Computed values

CdBaO₂ [Pnma], (101) facet
functional: DFT-r2SCAN
surface energy: 0.78 J/m2

Ca2AlSbO6 [P21/c], (111) surface
functional: DFT-r2SCAN
surface energy: 1.57 J/m2

ZrTe₃ [P2₁/m], (001) facet
functional: r²SCAN+D4
surface energy: 0.15 J/m2

Bi₅ScNd₃ [P6₃/mcm], (112̄0) facet
functional: r²SCAN+rVV10
surface energy: 0.81 J/m2